First-principles data

PBEsol run on (1 0 0)-oriented orthorhombic V4WRu surface (Cmmm), 6.3 Å slab finished: near-Fermi-level density of states (DOS, window half-width ≈ 0.2 eV) = 1.214 states/eV per atom
AM05 run on orthorhombic CaSn2S4 (Ama2), neutral vacancy on the S sublattice (VS) (3-fold site), 28-site supercell finished: calculated largest energy gap near the Fermi level = 1.217 eV, calculated E_gap (HOMO-LUMO) = 1.217 eV
HSE06 run on tetragonal Ni2GeO4 (I41/amd), Pt substitutional on Ni (PtNi), 1 out of 8 finished: calculated largest energy gap near the Fermi level = 1.900 eV, calculated E_gap (HOMO-LUMO) = 1.900 eV, M_tot per cell = 14 μ_B, highest spin magnetic moment among all atomic sites = 1.722 μ_B
rVV10 run on monoclinic InGa5Se5S (Cm), neutral vacancy on the Ga sublattice (VGa) (site 2 of 5), pure-element reservoirs, 36-atom supercell finished: defect formation energy = 2.77 eV
MS-PBEl run on Hf2Ni2Au (P4/mbm), (100) surface, 6.9 Å film finished: near-Fermi-level density of states (DOS, window half-width ≈ 0.2 eV) = 0.644 states/eV per atom
r2SCAN+SOC run on orthorhombic BaSi6 (Cmcm), In substitutional on Si (InSi) (site 2 of 3), 1 out of 36 finished: near-Fermi-level density of states (DOS, window half-width ≈ 0.4 eV) = 0.302 states/eV per atom
v2-sregTM run on (0 1 0)-oriented monoclinic Hf2Se3 surface (C2/c), 22.3 Å slab finished: work function φ = 4.03 eV
PBEsol run on (10-11)-oriented rhombohedral FePt4 surface (R-3m), 4.7 Å slab finished: surface energy = 2.10 J/m^2
r2SCAN run on rhombohedral SrTi4O8 (R-3m), Zr substitutional on Ti (ZrTi) (site 1 of 2), 1 out of 8 finished: near-Fermi-level density of states (DOS, window half-width ≈ 0.4 eV) = 0.588 states/eV per atom
HSE06 run on UN2 (Fm-3m), (111) surface, 15.1 Å film finished: surface energy = 1.09 J/m^2
r2SCAN run on tetragonal Zr4AgZn (P4/mmm), neutral vacancy on the Zr sublattice (VZr) (13-fold site), pure-element reservoirs, 24-atom supercell finished: defect formation energy = 2.56 eV
r2SCAN run on PtCuTe4 (P2/m), neutral Te vacancy (next to 1 Cu and 2 Pt), 48-atom cell finished: mean outward displacement of first-shell atoms from the defect site = 0.064 angstrom, greatest distance moved by any host atom = 0.218 angstrom
SG4 run on hexagonal Mg3Y3Cu2Ga (P-62m), Cd substitutional on Mg (CdMg), 1 out of 9 finished: near-Fermi-level density of states (DOS, window half-width ≈ 0.4 eV) = 0.716 states/eV per atom
MN12-SX run on orthorhombic MgSiPAs (I212121) finished: calculated energy gap = 1.98 eV
HSE06+D3(BJ) run on trigonal ordered In0.875Ga0.125Se (P3m1), neutral vacancy on the In sublattice (VIn) (site 7 of 7), 48-site supercell (remark: doubtful) finished: M_tot per cell = 0.500 μ_B, highest spin magnetic moment among all atomic sites = 0.036 μ_B
HSE06 run on rhombohedral Sc4PtAu2Zn (R-3m), Ni substitutional on Pt (NiPt), 1 out of 4 finished: near-Fermi-level density of states (DOS, window half-width ≈ 0.4 eV) = 0.495 states/eV per atom